Relaxed structures from a DFT study of Si on Ga's site next to Zn on Ga's site in InGaAs2 (P-4m2)

They can include metastable forms and reference structures, such as a clean host or a free molecule. Learned potentials proposed many of the starting structures, and made any amorphous part.

A periodic cell (As128Ga62In64SiZn), relaxed in HSE06:
256
Lattice="-16.6389 0 11.8529 16.6389 0 11.8529 0 16.6389 -11.8529" pbc="T T T"
As -0.008 14.556 -10.262
As -2.087 16.631 -7.517
In 0.001 12.484 -5.932
In 4.164 12.483 -5.928
As -0.004 6.243 -4.338
As -4.161 10.398 -4.331
As 0 10.404 -4.335
As 4.158 10.402 -4.333
As -8.328 14.566 -4.319
As -4.16 14.555 -4.332
As 0.011 14.572 -4.348
As 4.145 14.569 -4.342
As 8.326 14.556 -4.325
Ga -2.076 6.238 -2.959
Ga -6.24 10.403 -2.96
Ga -2.08 10.404 -2.967
Ga 2.079 10.403 -2.966
Ga 6.238 10.398 -2.962
Ga -6.24 14.561 -2.961
Ga -2.075 14.568 -2.972
Ga 2.081 14.562 -2.963
Ga 6.237 14.563 -2.973
Ga 10.401 14.556 -2.959
Ga -10.409 14.575 -2.94
As -2.082 8.322 -1.597
As 2.081 8.323 -1.598
As -6.241 12.481 -1.593
As -2.076 12.486 -1.601
As 2.077 12.482 -1.596
As 6.234 12.482 -1.6
As -6.242 16.635 -1.597
In 4.12 4.148 0.018
In -4.162 4.161 0.001
In 0.024 4.174 -0.007
In -4.161 8.325 0.001
In 0 8.327 -0.008
In 4.16 8.319 0
In 8.32 8.313 0.008
In -12.479 12.48 0
In -8.319 12.487 0.008
In -4.158 12.486 -0.003
In -0.001 12.48 0
In 4.158 12.48 -0.001
In 8.316 12.481 -0.004
In 12.478 12.473 0.001
In -16.615 16.624 -0.007
As -4.141 2.08 1.597
As 0.046 2.08 1.629
As -8.321 6.239 1.594
As -4.164 6.241 1.594
As -0.008 6.243 1.591
As 4.175 6.239 1.595
As 8.315 6.236 1.598
As -12.478 10.4 1.595
As -8.32 10.397 1.593
As -4.162 10.404 1.594
As -0.001 10.398 1.596
As 4.161 10.399 1.595
As 8.319 10.402 1.593
As 12.477 10.395 1.594
As -12.464 14.56 1.596
As -8.324 14.563 1.598
As -4.163 14.561 1.596
As 0 14.558 1.596
As 4.16 14.559 1.595
As 8.318 14.56 1.594
As 12.475 14.557 1.594
As 4.069 2.08 1.652
Si 2.069 2.08 2.935
Ga 2.087 6.22 2.923
Ga -14.553 14.578 2.923
Ga -6.232 2.08 2.967
Ga -2.082 2.08 2.998
Zn 6.232 2.08 3
Ga -10.399 6.235 2.964
Ga -6.244 6.241 2.966
Ga -2.088 6.246 2.961
Ga 6.25 6.247 2.998
Ga 10.393 6.234 2.966
Ga -14.557 10.417 2.961
Ga -10.397 10.387 2.965
Ga -6.243 10.401 2.966
Ga -2.083 10.402 2.961
Ga 2.082 10.382 2.961
Ga 6.242 10.412 2.965
Ga 10.396 10.397 2.966
Ga 14.556 10.397 2.961
Ga -10.389 14.553 2.998
Ga -6.246 14.565 2.966
Ga -2.084 14.561 2.961
Ga 2.08 14.552 2.963
Ga 6.24 14.564 2.964
Ga 10.395 14.557 2.966
Ga 14.551 14.553 2.961
As 2.084 0.08 4.291
As 2.084 4.08 4.291
As -6.243 4.16 4.334
As -2.087 4.167 4.336
As 6.246 4.175 4.318
As -10.399 8.31 4.333
As -6.245 8.319 4.335
As -2.082 8.322 4.33
As 2.082 8.286 4.327
As 6.242 8.342 4.333
As 10.399 8.318 4.334
As -14.557 12.512 4.328
As -10.397 12.457 4.333
As -6.24 12.481 4.334
As -2.083 12.48 4.33
As 2.081 12.467 4.331
As 6.24 12.489 4.333
As 10.394 12.48 4.335
As 14.557 12.477 4.33
As -10.393 16.624 4.318
As 2.081 16.636 4.33
In -8.323 0.004 5.935
In -4.17 -0.001 5.935
In -0.007 0.026 5.921
In 4.208 0.012 5.911
In -0.007 4.134 5.921
In 4.208 4.148 5.911
In -12.48 4.16 5.927
In -8.323 4.156 5.935
In -4.17 4.161 5.935
In 8.3 4.175 5.915
In 12.47 4.158 5.92
In -12.479 8.32 5.927
In -8.324 8.312 5.935
In -4.163 8.322 5.925
In 0.001 8.315 5.921
In 4.164 8.316 5.925
In 8.32 8.321 5.931
In 12.478 8.315 5.93
In 16.636 8.325 5.921
In -8.319 12.478 5.931
In -4.161 12.484 5.93
In -0.003 12.474 5.921
In 4.16 12.479 5.927
In 8.315 12.487 5.936
In 12.476 12.477 5.925
In -8.339 16.624 5.915
In -0.003 16.637 5.92
As -12.477 2.08 7.522
As -8.327 2.08 7.534
As -4.162 2.08 7.525
As 0.002 2.08 7.537
As 4.165 2.08 7.52
As 8.321 2.08 7.504
As 12.479 2.08 7.521
As -12.478 6.239 7.523
As -8.328 6.233 7.534
As -4.16 6.244 7.521
As 0.011 6.227 7.505
As 4.145 6.23 7.511
As 8.326 6.243 7.528
As 12.482 6.234 7.526
As -8.32 10.396 7.525
As -4.161 10.4 7.521
As 0 10.394 7.517
As 4.158 10.397 7.52
As 8.319 10.403 7.525
As -4.157 14.565 7.526
As -0.004 14.555 7.515
As 4.161 14.56 7.523
Ga -10.407 2.08 8.911
Ga -6.243 2.08 8.898
Ga -2.086 2.08 8.899
Ga 2.093 2.08 8.894
Ga 6.253 2.08 8.884
Ga 10.393 2.08 8.88
Ga -10.409 6.224 8.912
Ga -6.24 6.238 8.892
Ga -2.075 6.231 8.88
Ga 2.081 6.237 8.89
Ga 6.237 6.236 8.88
Ga 10.401 6.243 8.894
Ga -14.563 6.25 8.877
Ga -6.24 10.396 8.892
Ga -2.08 10.395 8.886
Ga 2.079 10.395 8.887
Ga 6.238 10.401 8.891
Ga 2.076 14.548 8.877
Ga -2.076 14.561 8.893
As -14.56 4.166 10.235
As 2.079 16.633 10.235
As -10.41 0.014 10.296
As -2.079 -0.001 10.26
As 2.082 0 10.26
As 6.241 0.001 10.255
As 10.401 0.002 10.256
As -10.411 4.146 10.296
As -6.242 4.164 10.256
As -2.079 4.161 10.26
As 2.082 4.159 10.26
As 6.241 4.159 10.255
As 10.401 4.157 10.256
As 14.566 4.151 10.27
As -10.398 8.318 10.261
As -6.241 8.318 10.26
As -2.076 8.313 10.252
As 2.077 8.317 10.257
As 6.234 8.317 10.253
As 10.4 8.322 10.26
As -6.239 12.476 10.26
As -2.082 12.477 10.256
As 2.081 12.476 10.255
As 6.24 12.481 10.261
In -4.158 8.313 11.85
In 8.316 8.319 11.849
In 0 12.472 11.845
In -12.519 0.012 11.871
In -8.305 0.027 11.875
In -4.164 0.003 11.854
In 0.002 0.001 11.855
In 4.164 0 11.853
In 8.321 0 11.851
In 12.477 -0.001 11.854
In -8.305 4.133 11.875
In -4.164 4.157 11.854
In 0.002 4.159 11.855
In 4.164 4.16 11.853
In 8.321 4.16 11.851
In -0.001 8.319 11.853
In 4.158 8.319 11.852
As -4.154 2.08 13.449
As 0.005 2.08 13.45
As 4.166 2.08 13.448
As 8.328 2.08 13.447
As -4.163 6.238 13.449
As 0 6.241 13.449
As 4.16 6.24 13.448
As -0.001 10.401 13.449
As -8.338 2.08 13.464
Ga -6.259 2.08 14.786
Ga -2.079 2.08 14.813
Ga 2.085 2.08 14.816
Ga 6.246 2.08 14.817
Ga -2.083 6.238 14.814
Ga 2.08 6.246 14.816
As -6.246 0.006 16.181
As -2.083 0 16.183
As 6.241 0.003 16.186
As 10.396 0 16.187
As -6.246 4.154 16.181
As -2.083 4.16 16.183
As 2.081 4.163 16.183
As 6.241 4.157 16.186
As -2.083 8.319 16.183
As 2.081 8.332 16.183
In -4.169 0.002 17.773
In 4.159 0 17.78
In -0.003 4.162 17.773
As -0.005 2.08 19.367
Ga -2.081 2.08 20.739
Ga 2.075 2.08 20.727
As -2.073 0.009 22.123

A periodic cell (As128Ga62In64SiZn), relaxed in DD-r2SCAN (8% exact exchange):
256
Lattice="-16.578 0 11.8196 16.578 0 11.8196 0 16.578 -11.8196" pbc="T T T"
As -0.008 14.503 -10.229
As -2.079 16.57 -7.499
In 0.001 12.437 -5.915
In 4.149 12.437 -5.911
As -0.003 6.22 -4.321
As -4.146 10.36 -4.315
As 0 10.366 -4.319
As 4.143 10.363 -4.317
As -8.297 14.513 -4.303
As -4.144 14.502 -4.316
As 0.011 14.517 -4.331
As 4.13 14.515 -4.325
As 8.295 14.504 -4.31
Ga -2.069 6.215 -2.951
Ga -6.218 10.365 -2.952
Ga -2.073 10.366 -2.958
Ga 2.072 10.365 -2.957
Ga 6.216 10.359 -2.954
Ga -6.218 14.507 -2.952
Ga -2.067 14.514 -2.963
Ga 2.074 14.508 -2.954
Ga 6.215 14.51 -2.964
Ga 10.363 14.502 -2.951
Ga -10.371 14.521 -2.932
As -2.074 8.291 -1.596
As 2.073 8.292 -1.597
As -6.218 12.435 -1.592
As -2.069 12.44 -1.6
As 2.069 12.436 -1.595
As 6.211 12.436 -1.599
As -6.219 16.574 -1.595
In -4.147 4.146 0.001
In 4.108 4.132 0.018
In 0.022 4.159 -0.009
In -4.146 8.295 0.001
In 0 8.296 -0.007
In 4.145 8.288 0
In 8.289 8.282 0.008
In -12.433 12.434 0
In -8.289 12.441 0.008
In -4.143 12.44 -0.003
In 0 12.434 0.001
In 4.143 12.433 -0.001
In 8.285 12.434 -0.003
In 12.432 12.428 0.001
As -4.126 2.072 1.596
As 0.043 2.072 1.625
As -8.29 6.216 1.593
As -4.149 6.218 1.593
As -0.007 6.219 1.59
As 4.16 6.216 1.595
As 8.285 6.213 1.598
As -12.432 10.362 1.594
As -8.29 10.359 1.592
As -4.147 10.366 1.594
As -0.001 10.36 1.596
As 4.146 10.361 1.594
As 8.288 10.364 1.592
As 12.431 10.357 1.594
As -12.418 14.507 1.595
As -8.293 14.509 1.598
As -4.148 14.507 1.595
As 0 14.505 1.596
As 4.145 14.505 1.594
As 8.288 14.507 1.593
As 12.429 14.504 1.594
As 4.063 2.072 1.652
Si 2.064 2.072 2.927
Ga 2.079 6.199 2.916
Ga -14.499 14.523 2.916
Ga -6.209 2.072 2.96
Ga -2.075 2.072 2.989
Zn 6.211 2.072 2.991
Ga -10.361 6.212 2.956
Ga -6.221 6.218 2.958
Ga -2.081 6.223 2.953
Ga 6.227 6.222 2.99
Ga 10.355 6.211 2.958
Ga -10.359 10.35 2.957
Ga 2.074 10.344 2.953
Ga -14.503 10.378 2.953
Ga -6.22 10.363 2.958
Ga -2.076 10.364 2.953
Ga 6.219 10.373 2.957
Ga 10.358 10.359 2.958
Ga 14.502 10.358 2.953
Ga -10.351 14.501 2.99
Ga -6.223 14.511 2.958
Ga -2.076 14.508 2.953
Ga 2.073 14.499 2.955
Ga 6.217 14.511 2.956
Ga 10.357 14.504 2.958
Ga 14.497 14.499 2.953
As 2.076 0.075 4.278
As -6.22 4.145 4.319
As 2.076 4.069 4.278
As -2.079 4.152 4.32
As 6.222 4.156 4.299
As -10.361 8.28 4.317
As -6.222 8.289 4.319
As -2.074 8.291 4.314
As 2.074 8.257 4.312
As 6.219 8.31 4.317
As 10.361 8.287 4.318
As -10.359 12.412 4.317
As -6.217 12.435 4.318
As -2.075 12.434 4.314
As 2.073 12.421 4.315
As 6.217 12.443 4.317
As 10.356 12.434 4.319
As 14.504 12.431 4.314
As -14.504 12.465 4.312
As -10.356 16.567 4.299
As 2.073 16.575 4.315
In -8.293 0.003 5.918
In -4.154 -0.001 5.918
In -0.008 0.024 5.906
In 4.193 0.011 5.895
In -12.434 4.144 5.91
In -8.293 4.141 5.918
In -4.154 4.145 5.918
In -0.008 4.12 5.906
In 4.193 4.134 5.895
In 12.424 4.143 5.903
In 8.268 4.159 5.898
In -12.433 8.289 5.911
In -8.294 8.282 5.919
In -4.147 8.291 5.909
In 0.001 8.285 5.904
In 4.149 8.286 5.909
In 8.289 8.29 5.915
In 12.432 8.285 5.913
In 16.575 8.294 5.905
In -8.289 12.432 5.915
In -4.146 12.438 5.913
In -0.003 12.428 5.905
In 4.145 12.433 5.911
In 8.284 12.441 5.919
In 12.431 12.431 5.909
In -8.31 16.564 5.898
In -0.003 16.576 5.904
As -12.431 2.072 7.505
As -8.296 2.072 7.516
As -4.147 2.072 7.508
As 0.001 2.072 7.519
As 4.149 2.072 7.503
As 8.29 2.072 7.487
As 12.433 2.072 7.503
As -12.432 6.216 7.506
As -8.297 6.21 7.517
As -4.144 6.221 7.504
As 0.011 6.205 7.488
As 4.13 6.208 7.494
As 8.295 6.219 7.51
As 12.437 6.21 7.508
As -8.289 10.358 7.507
As -4.146 10.362 7.504
As 0 10.356 7.501
As 4.143 10.359 7.503
As 8.289 10.365 7.507
As -4.141 14.512 7.508
As -0.003 14.502 7.498
As 4.146 14.506 7.506
Ga -10.368 2.072 8.885
Ga -6.22 2.072 8.873
Ga -2.079 2.072 8.874
Ga 2.084 2.072 8.869
Ga 6.229 2.072 8.859
Ga 10.354 2.072 8.854
Ga -14.509 6.227 8.852
Ga -10.37 6.202 8.887
Ga -6.218 6.215 8.868
Ga -2.067 6.208 8.856
Ga 2.074 6.214 8.865
Ga 6.215 6.213 8.855
Ga 10.363 6.22 8.869
Ga -6.218 10.358 8.868
Ga -2.072 10.357 8.862
Ga 2.072 10.358 8.863
Ga 6.216 10.363 8.866
Ga -2.069 14.507 8.868
Ga 2.069 14.496 8.853
As -2.072 -0.001 10.228
As 2.074 0 10.227
As 6.218 0.001 10.223
As 10.363 0.002 10.223
As -14.506 4.15 10.204
As -6.219 4.149 10.224
As -2.072 4.145 10.228
As 2.074 4.144 10.227
As 6.218 4.144 10.223
As 10.363 4.142 10.223
As 14.511 4.136 10.236
As -10.36 8.287 10.229
As -6.218 8.287 10.227
As -2.069 8.283 10.22
As 2.069 8.287 10.224
As 6.211 8.286 10.221
As 10.362 8.292 10.228
As -6.216 12.431 10.228
As -2.074 12.431 10.224
As 2.073 12.431 10.223
As 6.218 12.435 10.229
As 2.073 16.573 10.204
As -10.371 0.013 10.262
As -10.371 4.131 10.262
In -12.47 0.012 11.838
In -8.276 0.027 11.843
In -4.149 0.003 11.821
In 0.002 0.001 11.822
In 4.149 0 11.82
In 8.29 0 11.817
In 12.431 -0.001 11.82
In -8.275 4.117 11.843
In -4.149 4.142 11.821
In 0.002 4.144 11.822
In 4.149 4.144 11.82
In 8.291 4.145 11.817
In -4.143 8.282 11.817
In 0 8.288 11.82
In 4.142 8.289 11.819
In 8.286 8.288 11.816
In 0 12.426 11.812
In 0.022 16.563 11.811
As -8.312 2.072 13.432
As -4.14 2.072 13.415
As 0.005 2.072 13.416
As 4.151 2.072 13.414
As 8.298 2.072 13.413
As -4.147 6.215 13.415
As 0 6.217 13.415
As 4.145 6.217 13.414
As -0.001 10.362 13.415
Ga -6.237 2.072 14.746
Ga -2.072 2.072 14.771
Ga 2.077 2.072 14.774
Ga 6.224 2.072 14.775
Ga -2.076 6.215 14.773
Ga 2.073 6.223 14.774
As -6.224 0.006 16.132
As -2.075 0 16.134
As 6.218 0.003 16.137
As 10.358 0 16.138
As -6.224 4.138 16.132
As -2.075 4.144 16.134
As 2.074 4.148 16.134
As 6.218 4.142 16.137
As -2.075 8.288 16.134
As 2.073 8.301 16.135
In -4.154 0.002 17.723
In 4.144 0 17.73
In -0.003 4.147 17.723
As -0.004 2.072 19.316
Ga -2.073 2.072 20.68
Ga 2.068 2.072 20.67
As -2.066 0.009 22.056

A periodic cell (As128Ga62In64SiZn), relaxed in r2SCAN:
256
Lattice="-16.6121 0 11.8449 16.6121 0 11.8449 0 16.6121 -11.8449" pbc="T T T"
As -0.007 14.533 -10.25
As -2.083 16.605 -7.516
In 0.001 12.463 -5.928
In 4.158 12.462 -5.923
As -0.003 6.233 -4.33
As -4.154 10.381 -4.324
As 0 10.387 -4.328
As 4.151 10.385 -4.325
As -8.315 14.543 -4.311
As -4.153 14.532 -4.324
As 0.011 14.547 -4.339
As 4.139 14.545 -4.334
As 8.312 14.534 -4.318
Ga -2.073 6.228 -2.958
Ga -6.23 10.386 -2.959
Ga -2.077 10.387 -2.965
Ga 2.076 10.386 -2.963
Ga 6.228 10.381 -2.96
Ga -6.231 14.538 -2.958
Ga -2.072 14.544 -2.969
Ga 2.078 14.538 -2.961
Ga 6.227 14.54 -2.971
Ga 10.384 14.532 -2.957
Ga -10.392 14.551 -2.938
As -2.078 8.308 -1.601
As 2.077 8.309 -1.602
As -6.231 12.461 -1.597
As -2.073 12.465 -1.604
As 2.074 12.461 -1.6
As 6.224 12.462 -1.603
As -6.233 16.608 -1.599
In 4.116 4.14 0.019
In -4.155 4.154 0
In 0.023 4.168 -0.009
In -4.154 8.312 0.001
In 0 8.313 -0.007
In 4.153 8.305 0
In 8.306 8.299 0.008
In -12.459 12.46 0
In -8.306 12.467 0.008
In -4.152 12.466 -0.003
In -0.001 12.459 0.001
In 4.151 12.459 -0.001
In 8.303 12.46 -0.003
In 12.458 12.453 0.001
As -4.135 2.077 1.601
As 0.043 2.076 1.629
As -8.307 6.229 1.597
As -4.158 6.231 1.598
As -0.008 6.232 1.594
As 4.168 6.228 1.599
As 8.301 6.226 1.602
As -12.458 10.384 1.599
As -8.307 10.38 1.597
As -4.155 10.387 1.598
As -0.001 10.381 1.6
As 4.154 10.382 1.599
As 8.305 10.385 1.597
As 12.457 10.378 1.598
As -12.444 14.537 1.599
As -8.311 14.54 1.602
As -4.156 14.537 1.6
As 0 14.534 1.6
As 4.154 14.535 1.599
As 8.305 14.537 1.597
As 12.454 14.534 1.598
As 4.076 2.077 1.659
Si 2.069 2.077 2.934
Ga 2.083 6.212 2.922
Ga -14.529 14.553 2.922
Ga -6.222 2.077 2.966
Ga -2.079 2.077 2.996
Zn 6.223 2.077 2.999
Ga -10.382 6.225 2.962
Ga -6.234 6.231 2.964
Ga -2.085 6.236 2.959
Ga 6.239 6.234 2.996
Ga 10.376 6.224 2.964
Ga -14.533 10.4 2.959
Ga -10.38 10.372 2.963
Ga -6.233 10.384 2.964
Ga -2.08 10.385 2.959
Ga 2.079 10.365 2.959
Ga 6.232 10.394 2.963
Ga 10.379 10.381 2.964
Ga 14.532 10.38 2.959
Ga -10.373 14.532 2.996
Ga -6.236 14.541 2.964
Ga -2.08 14.537 2.959
Ga 2.077 14.529 2.961
Ga 6.23 14.54 2.962
Ga 10.378 14.534 2.964
Ga 14.527 14.53 2.959
As 2.081 0.075 4.287
As 2.081 4.078 4.287
As -6.233 4.153 4.327
As -2.083 4.161 4.329
As 6.235 4.161 4.305
As -10.382 8.297 4.325
As -6.235 8.305 4.328
As -2.079 8.308 4.323
As 2.079 8.274 4.321
As 6.232 8.327 4.325
As 10.382 8.304 4.326
As -10.38 12.439 4.325
As 2.077 12.447 4.323
As -14.533 12.491 4.321
As -6.23 12.461 4.326
As -2.08 12.459 4.323
As 6.23 12.468 4.325
As 10.377 12.46 4.328
As 14.534 12.457 4.323
As -10.377 16.604 4.306
As 2.078 16.609 4.323
In -8.31 0.004 5.931
In -4.163 -0.001 5.931
In -0.008 0.025 5.919
In 4.202 0.011 5.908
In -8.309 4.15 5.931
In -0.008 4.128 5.919
In 4.202 4.142 5.908
In -12.459 4.153 5.923
In -4.163 4.154 5.932
In 8.285 4.167 5.91
In 12.449 4.151 5.915
In -12.458 8.307 5.923
In -8.311 8.299 5.932
In -4.156 8.308 5.922
In 0.001 8.302 5.917
In 4.157 8.303 5.921
In 8.306 8.308 5.927
In 12.458 8.302 5.925
In 16.61 8.311 5.917
In -8.306 12.458 5.927
In -4.154 12.463 5.926
In -0.002 12.454 5.918
In 4.154 12.459 5.923
In 8.301 12.467 5.932
In 12.456 12.457 5.922
In -8.328 16.598 5.91
In -0.003 16.61 5.916
As -12.457 2.077 7.522
As -8.313 2.077 7.534
As -4.155 2.077 7.526
As 0.001 2.076 7.537
As 4.158 2.077 7.52
As 8.307 2.077 7.504
As 12.459 2.076 7.519
As -12.457 6.229 7.522
As -8.315 6.223 7.534
As -4.153 6.233 7.521
As 0.011 6.218 7.506
As 4.139 6.22 7.511
As 8.312 6.231 7.526
As 12.462 6.223 7.525
As -8.306 10.379 7.524
As -4.154 10.384 7.522
As 0 10.377 7.518
As 4.151 10.38 7.52
As 8.306 10.386 7.524
As -4.15 14.542 7.525
As -0.003 14.532 7.515
As 4.155 14.536 7.522
Ga -10.39 2.077 8.905
Ga -6.233 2.077 8.893
Ga -2.083 2.076 8.894
Ga 2.089 2.076 8.888
Ga 6.242 2.077 8.878
Ga 10.376 2.077 8.873
Ga -14.539 6.239 8.871
Ga -10.392 6.215 8.906
Ga -6.231 6.228 8.887
Ga -2.072 6.221 8.876
Ga 2.078 6.227 8.884
Ga 6.227 6.226 8.874
Ga 10.385 6.233 8.887
Ga -6.23 10.379 8.887
Ga -2.077 10.378 8.881
Ga 2.076 10.379 8.882
Ga 6.228 10.385 8.885
Ga -2.073 14.537 8.887
Ga 2.073 14.526 8.871
As -2.076 -0.001 10.249
As 2.078 0 10.248
As 6.231 0.001 10.243
As 10.384 0.002 10.244
As -14.535 4.158 10.224
As -6.233 4.157 10.246
As -2.076 4.154 10.25
As 2.078 4.153 10.249
As 6.231 4.152 10.243
As 10.384 4.151 10.244
As -10.382 8.304 10.25
As -6.231 8.305 10.249
As -2.073 8.3 10.241
As 2.074 8.304 10.245
As 6.224 8.303 10.241
As 10.383 8.309 10.248
As -6.229 12.456 10.248
As -2.078 12.457 10.245
As 2.078 12.456 10.244
As 6.23 12.461 10.25
As 2.077 16.607 10.225
As -10.393 0.014 10.284
As -10.393 4.14 10.284
As 14.542 4.144 10.257
In -4.158 0.002 11.846
In 0.002 0 11.847
In 4.157 0 11.845
In 8.308 0 11.842
In 12.457 -0.001 11.845
In -4.158 4.15 11.846
In 0.002 4.152 11.847
In 4.157 4.153 11.845
In 8.308 4.154 11.842
In -4.152 8.299 11.842
In 0 8.305 11.846
In 4.151 8.306 11.844
In 8.303 8.305 11.841
In 0 12.452 11.838
In 0.023 16.597 11.836
In -12.496 0.013 11.864
In -8.293 0.028 11.869
In -8.293 4.125 11.869
As -4.15 2.076 13.445
As 0.004 2.076 13.446
As 4.16 2.077 13.444
As 8.315 2.077 13.442
As -4.156 6.228 13.445
As 0 6.23 13.445
As 4.154 6.23 13.444
As -0.001 10.384 13.445
As -8.333 2.077 13.465
Ga -6.252 2.076 14.777
Ga -2.077 2.076 14.803
Ga 2.082 2.076 14.806
Ga 6.237 2.077 14.807
Ga -2.08 6.228 14.804
Ga 2.077 6.236 14.806
As -6.237 0.006 16.166
As -2.08 0 16.167
As 6.231 0.003 16.17
As 10.379 0 16.172
As -6.237 4.147 16.166
As -2.08 4.152 16.167
As 2.078 4.156 16.167
As 6.231 4.151 16.17
As -2.08 8.305 16.167
As 2.078 8.318 16.168
In -4.163 0.001 17.76
In 4.153 0 17.768
In -0.003 4.155 17.761
As -0.004 2.076 19.358
Ga -2.077 2.076 20.724
Ga 2.072 2.076 20.713
As -2.071 0.009 22.102
